Formula	Symmetry	System	Method	Average outward breathing displacement of the defect's nearest neighbours [Å]	Largest displacement of a host atom [Å]
SnGeSi	I-4m2	neutral Ge vacancy, 30-atom cell	r2SCAN	-0.482	1.892